Computed values

crystal	system	theory	remark	average hop distance along the lowest-barrier percolating path [angstrom]
an extra H atom in amorphous Ta4N	mean over cells	r²SCAN on a learned potential's geometries	a learned potential made the glass	1.3
one boron atom introduced into the amorphous Ru$_{50}$Ta$_{50}$ structure	averaged over cells	r²SCAN on a learned potential's geometries	one hop may have a higher saddle; an unconverged hop may be higher; a learned potential made the glass	1.6